DFT results

When electrons in the conduction band of silver sulfide (Ag2S3) [Fdd2] is calculated with r2SCAN+SOC (remark: The undoped crystal's own electrons and holes change the coefficient by 10 μV/K or more up to 10¹⁸ per cm³ at 900 K, and the second set's often at heavier doping and lower temperature too. Those values hang on the gap, and on giving electrons and holes the same relaxation time. r2SCAN usually makes a gap too narrow. HSE06 gives these bands a gap of 1.71 eV), the thermopower at 900 K for a doping level of 1e+18 cm⁻³ is -574 uV/K, the thermopower at 900 K for a doping level of 1e+19 cm⁻³ is -516 uV/K, the thermopower at 900 K for a doping level of 1e+20 cm⁻³ is -323 uV/K and the thermopower at 900 K for a doping level of 1e+21 cm⁻³ is -149 uV/K.
When electrons in the conduction band of indium gallium aluminum oxide (InGaAl2O6) [C2/c] is calculated with r2SCAN+SOC, the thermopower at 900 K for a doping level of 1e+18 cm⁻³ is -504 uV/K, the thermopower at 900 K for a doping level of 1e+19 cm⁻³ is -309 uV/K and the thermopower at 900 K for a doping level of 1e+20 cm⁻³ is -134 uV/K.
We ran r2SCAN+SOC on electrons in LiErO2 [I41/amd] and found that its thermopower at 900 K for a doping level of 1e+18 cm⁻³ is -542 uV/K, its thermopower at 900 K for a doping level of 1e+19 cm⁻³ is -346 uV/K and its thermopower at 900 K for a doping level of 1e+20 cm⁻³ is -165 uV/K.
When holes in defect chalcopyrite HgAl2Se4 is calculated with HSE06+SOC, the thermopower at 900 K for a doping level of 1e+18 cm⁻³ is 789 uV/K, the thermopower at 900 K for a doping level of 1e+19 cm⁻³ is 590 uV/K, the thermopower at 900 K for a doping level of 1e+20 cm⁻³ is 393 uV/K and the thermopower at 900 K for a doping level of 1e+21 cm⁻³ is 202 uV/K.
We ran r2SCAN+SOC on electrons in the conduction band of cadmium aluminum molybdenum oxide (Cd4Al6MoO16) [I-43m] and found that its thermopower at 900 K for a doping level of 1e+18 cm⁻³ is -553 uV/K, its thermopower at 900 K for a doping level of 1e+19 cm⁻³ is -356 uV/K and its thermopower at 900 K for a doping level of 1e+20 cm⁻³ is -171 uV/K.
We ran HSE06+SOC on electrons in the conduction band of CaB2S4 [Cccm] and found that its thermopower at 900 K for a doping level of 1e+18 cm⁻³ is -568 uV/K, its thermopower at 900 K for a doping level of 1e+19 cm⁻³ is -371 uV/K and its thermopower at 900 K for a doping level of 1e+20 cm⁻³ is -184 uV/K.
We ran r2SCAN+SOC on electrons in the conduction band of barium calcium tungsten oxide [Fm-3m] and found that its thermopower at 900 K for a doping level of 1e+18 cm⁻³ is -748 uV/K, its thermopower at 900 K for a doping level of 1e+19 cm⁻³ is -550 uV/K, its thermopower at 900 K for a doping level of 1e+20 cm⁻³ is -353 uV/K and its thermopower at 900 K for a doping level of 1e+21 cm⁻³ is -166 uV/K.
We ran r2SCAN+SOC on holes in calcium magnesium oxide (Ca2MgO3) [Immm] and found that its thermopower at 900 K for a doping level of 1e+18 cm⁻³ is 812 uV/K, its thermopower at 900 K for a doping level of 1e+19 cm⁻³ is 614 uV/K, its thermopower at 900 K for a doping level of 1e+20 cm⁻³ is 417 uV/K and its thermopower at 900 K for a doping level of 1e+21 cm⁻³ is 231 uV/K.
When electrons in the conduction band of zirconium(IV) selenide [R-3m] is calculated with HSE06+SOC, the thermopower at 900 K for a doping level of 1e+18 cm⁻³ is -234 uV/K, the thermopower at 900 K for a doping level of 1e+19 cm⁻³ is -455 uV/K, the thermopower at 900 K for a doping level of 1e+20 cm⁻³ is -281 uV/K and the thermopower at 900 K for a doping level of 1e+21 cm⁻³ is -117 uV/K.
When holes in Mg2ScSbO6 [R3] is calculated with HSE06+SOC, the thermopower at 900 K for a doping level of 1e+18 cm⁻³ is 904 uV/K, the thermopower at 900 K for a doping level of 1e+19 cm⁻³ is 706 uV/K, the thermopower at 900 K for a doping level of 1e+20 cm⁻³ is 508 uV/K and the thermopower at 900 K for a doping level of 1e+21 cm⁻³ is 310 uV/K.
We ran HSE06+SOC on holes in BaGaH5 [P21] and found that its thermopower at 900 K for a doping level of 1e+18 cm⁻³ is 648 uV/K, its thermopower at 900 K for a doping level of 1e+19 cm⁻³ is 451 uV/K, its thermopower at 900 K for a doping level of 1e+20 cm⁻³ is 259 uV/K and its thermopower at 900 K for a doping level of 1e+21 cm⁻³ is 107 uV/K.
We ran r2SCAN+SOC on holes in Cu2Ga2TeS3 [C2] (remark: The undoped crystal's own electrons and holes change the coefficient by 10 μV/K or more up to 10¹⁸ per cm³ at 900 K, and the second set's often at heavier doping and lower temperature too. Those values hang on the gap, and on giving electrons and holes the same relaxation time. r2SCAN usually makes a gap too narrow. HSE06 gives these bands a gap of 1.74 eV) and found that its thermopower at 900 K for a doping level of 1e+18 cm⁻³ is 651 uV/K, its thermopower at 900 K for a doping level of 1e+19 cm⁻³ is 536 uV/K, its thermopower at 900 K for a doping level of 1e+20 cm⁻³ is 344 uV/K and its thermopower at 900 K for a doping level of 1e+21 cm⁻³ is 176 uV/K.
When holes in α-mercury(I) molybdate is calculated with r2SCAN+SOC, the thermopower at 900 K for a doping level of 1e+18 cm⁻³ is 705 uV/K, the thermopower at 900 K for a doping level of 1e+19 cm⁻³ is 507 uV/K, the thermopower at 900 K for a doping level of 1e+20 cm⁻³ is 313 uV/K and the thermopower at 900 K for a doping level of 1e+21 cm⁻³ is 138 uV/K.
We ran HSE06+SOC on electrons in Cu2CdGeTe2Se2 [C2] and found that its thermopower at 900 K for a doping level of 1e+18 cm⁻³ is -425 uV/K, its thermopower at 900 K for a doping level of 1e+19 cm⁻³ is -292 uV/K and its thermopower at 900 K for a doping level of 1e+20 cm⁻³ is -154 uV/K.
We ran r2SCAN+SOC on holes in KNa3WO5 [C2/m] (remark: The holes are so heavy that they may hop rather than move in bands, which the calculation assumes) and found that its thermopower at 900 K for a doping level of 1e+18 cm⁻³ is 853 uV/K, its thermopower at 900 K for a doping level of 1e+19 cm⁻³ is 655 uV/K, its thermopower at 900 K for a doping level of 1e+20 cm⁻³ is 456 uV/K and its thermopower at 900 K for a doping level of 1e+21 cm⁻³ is 258 uV/K.
We ran r2SCAN+SOC on electrons in the conduction band of double perovskite Cs2NaYBr6 and found that its thermopower at 900 K for a doping level of 1e+18 cm⁻³ is -789 uV/K, its thermopower at 900 K for a doping level of 1e+19 cm⁻³ is -591 uV/K, its thermopower at 900 K for a doping level of 1e+20 cm⁻³ is -392 uV/K and its thermopower at 900 K for a doping level of 1e+21 cm⁻³ is -196 uV/K.
When holes in CrN2 [P-6m2] is calculated with r2SCAN+SOC (remark: The undoped crystal's own electrons and holes change the coefficient by 10 μV/K or more up to 10¹⁸ per cm³ at 600 K and up to 10¹⁹ at 900 K, and the second set's often at heavier doping and lower temperature too. Those values hang on the gap, and on giving electrons and holes the same relaxation time. r2SCAN usually makes a gap too narrow. HSE06 gives these bands a gap of 0.47 eV), the thermopower at 900 K for a doping level of 1e+18 cm⁻³ is 164 uV/K, the thermopower at 900 K for a doping level of 1e+19 cm⁻³ is 307 uV/K, the thermopower at 900 K for a doping level of 1e+20 cm⁻³ is 260 uV/K and the thermopower at 900 K for a doping level of 1e+21 cm⁻³ is 119 uV/K.
We ran r2SCAN+SOC on holes in strontium silver arsenide (SrAgAs) [P63/mmc] (remark: The undoped crystal's own electrons and holes change the coefficient by 10 μV/K or more up to 10¹⁸ per cm³ at 300 K, up to 10¹⁹ at 600 K and up to 10¹⁹ at 900 K, and the second set's often at heavier doping and lower temperature too. Those values, of which some even have their sign reversed, hang on the gap, and on giving electrons and holes the same relaxation time. r2SCAN usually makes a gap too narrow. HSE06 gives these bands a gap of 0.32 eV) and found that its thermopower at 900 K for a doping level of 1e+18 cm⁻³ is -20 uV/K, its thermopower at 900 K for a doping level of 1e+19 cm⁻³ is 141 uV/K and its thermopower at 900 K for a doping level of 1e+20 cm⁻³ is 146 uV/K.
We ran r2SCAN+SOC on holes in AgAsTeO6 [P-31c] (remark: The undoped crystal's own electrons and holes change the coefficient by 10 μV/K or more up to 10¹⁸ per cm³ at 600 K and up to 10¹⁹ at 900 K, and the second set's often at heavier doping and lower temperature too. Those values, of which some even have their sign reversed, hang on the gap, and on giving electrons and holes the same relaxation time. r2SCAN usually makes a gap too narrow. HSE06 gives these bands a gap of 2.06 eV) and found that its thermopower at 900 K for a doping level of 1e+18 cm⁻³ is -233 uV/K, its thermopower at 900 K for a doping level of 1e+19 cm⁻³ is 458 uV/K, its thermopower at 900 K for a doping level of 1e+20 cm⁻³ is 438 uV/K and its thermopower at 900 K for a doping level of 1e+21 cm⁻³ is 240 uV/K.
We ran r2SCAN+SOC on electrons in the conduction band of silver plumbite [C2/c] and found that its thermopower at 900 K for a doping level of 1e+18 cm⁻³ is -580 uV/K, its thermopower at 900 K for a doping level of 1e+19 cm⁻³ is -383 uV/K, its thermopower at 900 K for a doping level of 1e+20 cm⁻³ is -200 uV/K and its thermopower at 900 K for a doping level of 1e+21 cm⁻³ is -99 uV/K.
When electrons in the conduction band of niobium palladium sulfide (Nb2PdS6) [C2/m] is calculated with HSE06+SOC, the thermopower at 900 K for a doping level of 1e+18 cm⁻³ is 1 uV/K, the thermopower at 900 K for a doping level of 1e+19 cm⁻³ is -3 uV/K, the thermopower at 900 K for a doping level of 1e+20 cm⁻³ is -43 uV/K and the thermopower at 900 K for a doping level of 1e+21 cm⁻³ is -81 uV/K.
We ran HSE06+SOC on electrons in the conduction band of Na4MgSi2Se6 [C2] and found that its thermopower at 900 K for a doping level of 1e+18 cm⁻³ is -709 uV/K, its thermopower at 900 K for a doping level of 1e+19 cm⁻³ is -510 uV/K, its thermopower at 900 K for a doping level of 1e+20 cm⁻³ is -314 uV/K and its thermopower at 900 K for a doping level of 1e+21 cm⁻³ is -127 uV/K.
When holes in SrIrP [P213] is calculated with HSE06+SOC, the thermopower at 900 K for a doping level of 1e+18 cm⁻³ is 11 uV/K, the thermopower at 900 K for a doping level of 1e+19 cm⁻³ is 11 uV/K, the thermopower at 900 K for a doping level of 1e+20 cm⁻³ is 12 uV/K and the thermopower at 900 K for a doping level of 1e+21 cm⁻³ is 14 uV/K.
When holes in magnesium mercury sulfide (MgHgS2) [R3m] is calculated with r2SCAN+SOC (remark: The undoped crystal's own electrons and holes change the coefficient by 10 μV/K or more up to 10¹⁸ per cm³ at 900 K, and the second set's often at heavier doping and lower temperature too. Those values hang on the gap, and on giving electrons and holes the same relaxation time. r2SCAN usually makes a gap too narrow. HSE06 gives these bands a gap of 1.68 eV), the thermopower at 900 K for a doping level of 1e+18 cm⁻³ is 699 uV/K, the thermopower at 900 K for a doping level of 1e+19 cm⁻³ is 523 uV/K, the thermopower at 900 K for a doping level of 1e+20 cm⁻³ is 326 uV/K and the thermopower at 900 K for a doping level of 1e+21 cm⁻³ is 140 uV/K.
When holes in Li2TaO3 [C2/m] is calculated with r2SCAN+SOC (remark: The undoped crystal's own electrons and holes change the coefficient by 10 μV/K or more up to 10¹⁸ per cm³ at 600 K and up to 10¹⁹ at 900 K, and the second set's often at heavier doping and lower temperature too. Those values hang on the gap, and on giving electrons and holes the same relaxation time. r2SCAN usually makes a gap too narrow. HSE06 gives these bands a gap of 1.46 eV), the thermopower at 900 K for a doping level of 1e+18 cm⁻³ is 44 uV/K, the thermopower at 900 K for a doping level of 1e+19 cm⁻³ is 240 uV/K, the thermopower at 900 K for a doping level of 1e+20 cm⁻³ is 353 uV/K and the thermopower at 900 K for a doping level of 1e+21 cm⁻³ is 177 uV/K.
When electrons in the conduction band of magnesium zirconium titanium nitride (Mg3Zr2TiN6) [C2/m] is calculated with HSE06+SOC, the thermopower at 900 K for a doping level of 1e+18 cm⁻³ is -650 uV/K, the thermopower at 900 K for a doping level of 1e+19 cm⁻³ is -452 uV/K, the thermopower at 900 K for a doping level of 1e+20 cm⁻³ is -259 uV/K and the thermopower at 900 K for a doping level of 1e+21 cm⁻³ is -95 uV/K.
We ran r2SCAN+SOC on holes in Ag2Ga2Se3S [C2] (remark: The undoped crystal's own electrons and holes change the coefficient by 10 μV/K or more up to 10¹⁸ per cm³ at 900 K, and the second set's often at heavier doping and lower temperature too. Those values hang on the gap, and on giving electrons and holes the same relaxation time. r2SCAN usually makes a gap too narrow. HSE06 gives these bands a gap of 1.61 eV) and found that its thermopower at 900 K for a doping level of 1e+18 cm⁻³ is 686 uV/K, its thermopower at 900 K for a doping level of 1e+19 cm⁻³ is 528 uV/K, its thermopower at 900 K for a doping level of 1e+20 cm⁻³ is 335 uV/K and its thermopower at 900 K for a doping level of 1e+21 cm⁻³ is 164 uV/K.
We ran r2SCAN+SOC on electrons in the conduction band of lanthanum diselenide [P21/c] (remark: The undoped crystal's own electrons and holes change the coefficient by 10 μV/K or more up to 10¹⁸ per cm³ at 600 K and up to 10¹⁹ at 900 K, and the second set's often at heavier doping and lower temperature too. Those values, of which some even have their sign reversed, hang on the gap, and on giving electrons and holes the same relaxation time. r2SCAN usually makes a gap too narrow. HSE06 gives these bands a gap of 0.66 eV) and found that its thermopower at 900 K for a doping level of 1e+18 cm⁻³ is 129 uV/K, its thermopower at 900 K for a doping level of 1e+19 cm⁻³ is -138 uV/K and its thermopower at 900 K for a doping level of 1e+20 cm⁻³ is -146 uV/K.
We ran HSE06+SOC on electrons in the conduction band of magnesium cadmium zinc oxide (MgCd2ZnO4) [Imma] and found that its thermopower at 900 K for a doping level of 1e+18 cm⁻³ is -444 uV/K, its thermopower at 900 K for a doping level of 1e+19 cm⁻³ is -251 uV/K and its thermopower at 900 K for a doping level of 1e+20 cm⁻³ is -93 uV/K.
We ran r2SCAN+SOC on holes in strontium zirconium oxide (Sr4Zr3O10) [I4/mmm] and found that its thermopower at 900 K for a doping level of 1e+18 cm⁻³ is 826 uV/K, its thermopower at 900 K for a doping level of 1e+19 cm⁻³ is 628 uV/K, its thermopower at 900 K for a doping level of 1e+20 cm⁻³ is 430 uV/K and its thermopower at 900 K for a doping level of 1e+21 cm⁻³ is 238 uV/K.
We ran HSE06+SOC on electrons in ZnBeO2 [I-42d] and found that its thermopower at 900 K for a doping level of 1e+18 cm⁻³ is -516 uV/K, its thermopower at 900 K for a doping level of 1e+19 cm⁻³ is -320 uV/K and its thermopower at 900 K for a doping level of 1e+20 cm⁻³ is -142 uV/K.
When electrons in the conduction band of barium dioxide [C2/c] is calculated with HSE06+SOC, the thermopower at 900 K for a doping level of 1e+18 cm⁻³ is -684 uV/K, the thermopower at 900 K for a doping level of 1e+19 cm⁻³ is -486 uV/K, the thermopower at 900 K for a doping level of 1e+20 cm⁻³ is -292 uV/K and the thermopower at 900 K for a doping level of 1e+21 cm⁻³ is -131 uV/K.